Simulation summary

Calculations on MgP₈N₁₄ [Cmcm] (temperature: 300) with Boltzmann equation in r2SCAN yield a mode-averaged phonon linewidth normalized by frequency at 300 K with the r2SCAN meta-GGA of 1.0 % and a wave-like tunneling fraction of the lattice thermal conductivity at 300 K from the Boltzmann transport equation with r2SCAN of 3.45 %.

With Boltzmann equation in r2SCAN, we obtain for the barium strontium cobalt nitride Ba₄SrCo₂N₄ [P2₁/c] (temperature: 300) a mode-averaged phonon linewidth normalized by frequency at 300 K with the r2SCAN meta-GGA of 6.4 % and a wave-like tunneling fraction of the lattice thermal conductivity at 300 K calculated with r2SCAN of 35 %.

Calculations on Ag5Mn4Ga5CrTe15 [Cm] (temperature: 300) with Boltzmann equation in r2SCAN yield a mode-averaged phonon linewidth normalized by frequency at 300 K with the r2SCAN meta-GGA of 3.0 %.

Calculations on PbNd3Hf3SbO14 [P3121] (temperature: 300) with Boltzmann equation in r2SCAN yield a mode-averaged phonon linewidth normalized by frequency at 300 K with the r2SCAN meta-GGA of 5.9 % and a wave-like tunneling fraction of the lattice thermal conductivity at 300 K from the Boltzmann transport equation with r2SCAN of 69.00 %.

With Boltzmann equation in r2SCAN, we obtain for Cs3TlCu4Ge4Se12 [P4cc] (temperature: 300) a mode-averaged phonon linewidth normalized by frequency at 300 K with the r2SCAN meta-GGA of 7.8 % and a wave-like tunneling fraction of the lattice thermal conductivity at 300 K calculated with r2SCAN of 63 %.

Calculations on the calcium iron nitride CaFeN [P4/mmm] (temperature: 300) with Boltzmann equation in r2SCAN yield a mode-averaged phonon linewidth normalized by frequency at 300 K with the r2SCAN meta-GGA of 0.7 % and a wave-like tunneling fraction of the lattice thermal conductivity at 300 K from the Boltzmann transport equation with r2SCAN of 0.25 %.

With Boltzmann equation in r2SCAN, we obtain for samarium zirconate [Fd3̄m] (temperature: 300) a mode-averaged phonon linewidth normalized by frequency at 300 K with the r2SCAN meta-GGA of 9.8 %.

With Boltzmann equation in r2SCAN, we obtain for indium tribromide [P3̄] (temperature: 300) a mode-averaged phonon linewidth normalized by frequency at 300 K with the r2SCAN meta-GGA of 4.1 % and a wave-like tunneling fraction of the lattice thermal conductivity at 300 K calculated with r2SCAN of 34 %.

With Boltzmann equation in r2SCAN, we obtain for the copper manganese sulfide Cu₂Mn₃S₄ [Cc] (temperature: 300) a mode-averaged phonon linewidth normalized by frequency at 300 K with the r2SCAN meta-GGA of 3.1 % and a wave-like tunneling fraction of the lattice thermal conductivity at 300 K calculated with r2SCAN of 10 %.

With Boltzmann equation in r2SCAN, we obtain for α-tricalcium dinitride a mode-averaged phonon linewidth normalized by frequency at 300 K with the r2SCAN meta-GGA of 2.2 %.

With Boltzmann equation in r2SCAN, we obtain for the strontium calcium cobalt nitride SrCa₂Co₃N₃ [Cmmm] (temperature: 300) a mode-averaged phonon linewidth normalized by frequency at 300 K with the r2SCAN meta-GGA of 1.1 % and a wave-like tunneling fraction of the lattice thermal conductivity at 300 K from the Boltzmann transport equation with r2SCAN of 0.91 %.

With Boltzmann equation in r2SCAN, we obtain for RuOs₂GaAlSi₃ [P1̄] (temperature: 300) a mode-averaged phonon linewidth normalized by frequency at 300 K with the r2SCAN meta-GGA of 1.1 % and a wave-like tunneling fraction of the lattice thermal conductivity at 300 K from the Boltzmann transport equation with r2SCAN of 8.74 %.

Calculations on the zinc tungsten nitride ZnWN₂ [P6₃mc] (temperature: 300) with Boltzmann equation in r2SCAN yield a mode-averaged phonon linewidth normalized by frequency at 300 K with the r2SCAN meta-GGA of 1.2 % and a wave-like tunneling fraction of the lattice thermal conductivity at 300 K from the Boltzmann transport equation with r2SCAN of 0.40 %.

With Boltzmann equation in r2SCAN, we obtain for copper iron diselenide [P4̄m2] (temperature: 300) a mode-averaged phonon linewidth normalized by frequency at 300 K with the r2SCAN meta-GGA of 2.0 % and a wave-like tunneling fraction of the lattice thermal conductivity at 300 K from the Boltzmann transport equation with r2SCAN of 1.00 %.

With Boltzmann equation in r2SCAN, we obtain for the sodium copper aluminum selenide Na₂CuAl₃Se₆ [C2/c] (temperature: 300) a mode-averaged phonon linewidth normalized by frequency at 300 K with the r2SCAN meta-GGA of 11.1 %.

Calculations on strontium tellurite [Pbcn] (temperature: 300) with Boltzmann equation in r2SCAN yield a mode-averaged phonon linewidth normalized by frequency at 300 K with the r2SCAN meta-GGA of 6.5 % and a wave-like tunneling fraction of the lattice thermal conductivity at 300 K calculated with r2SCAN of 71 %.

With Boltzmann equation in r2SCAN, we obtain for ZnPtO2 [P-4m2] (temperature: 300) a mode-averaged phonon linewidth normalized by frequency at 300 K with the r2SCAN meta-GGA of 0.6 % and a wave-like tunneling fraction of the lattice thermal conductivity at 300 K from the Boltzmann transport equation with r2SCAN of 0.35 %.

Calculations on Ru₄Os₅Ga₃Al₃Si₉ [P1̄] (temperature: 300) with Boltzmann equation in r2SCAN yield a mode-averaged phonon linewidth normalized by frequency at 300 K with the r2SCAN meta-GGA of 1.1 % and a wave-like tunneling fraction of the lattice thermal conductivity at 300 K from the Boltzmann transport equation with r2SCAN of 9.14 %.

With Boltzmann equation in r2SCAN, we obtain for Ag₃Sn₂Ge₃As₆ [I4̄3m] (temperature: 300) a mode-averaged phonon linewidth normalized by frequency at 300 K with the r2SCAN meta-GGA of 4.3 %.

With Boltzmann equation in r2SCAN, we obtain for Lu3VO7 [C2/m] (temperature: 300) a mode-averaged phonon linewidth normalized by frequency at 300 K with the r2SCAN meta-GGA of 2.8 % and a wave-like tunneling fraction of the lattice thermal conductivity at 300 K from the Boltzmann transport equation with r2SCAN of 29.11 %.

Calculations on barium manganese trioxide [P6₃cm] (temperature: 300) with Boltzmann equation in r2SCAN yield a mode-averaged phonon linewidth normalized by frequency at 300 K with the r2SCAN meta-GGA of 2.4 % and a wave-like tunneling fraction of the lattice thermal conductivity at 300 K from the Boltzmann transport equation with r2SCAN of 6.26 %.

With Boltzmann equation in r2SCAN, we obtain for the magnesium cadmium vanadium oxide MgCd₂V₂O₈ [P2₁/c] (temperature: 300) a mode-averaged phonon linewidth normalized by frequency at 300 K with the r2SCAN meta-GGA of 7.0 % and a wave-like tunneling fraction of the lattice thermal conductivity at 300 K calculated with r2SCAN of 62 %.

Calculations on Ba₄Si₄C₃ [P2₁] (temperature: 300) with Boltzmann equation in r2SCAN yield a mode-averaged phonon linewidth normalized by frequency at 300 K with the r2SCAN meta-GGA of 8.9 %.

Calculations on Cs4Hg3ZnIn2Al2Te12 [C2/c] (temperature: 300) with Boltzmann equation in r2SCAN yield a mode-averaged phonon linewidth normalized by frequency at 300 K with the r2SCAN meta-GGA of 5.6 % and a wave-like tunneling fraction of the lattice thermal conductivity at 300 K calculated with r2SCAN of 46 %.